Crystal; Symmetry; Functional; Result
BaMgZnS₃; Cmcm; r2SCAN; "gap slope with pressure -26.9 meV/GPa; theoretical gap slope with log volume 1.38 eV; theoretical least direct gap slope with log volume 0.25 eV; hydrostatic bulk modulus 51.1 GPa"
Ta3S2; I4/mmm; r2SCAN+rVV10; "permittivity at 633 nm (ε1) -4.9; permittivity at 633 nm (ε2) 17"